A neutral vacancy on the tellurium sublattice (V_Te) in Ru1 Se1 Te1 in P2₁3 was studied in r2SCAN+rVV10, where its total magnetic moment difference (cell with one vacancy minus perfect cell) equals 0.00 Bohr magnetons.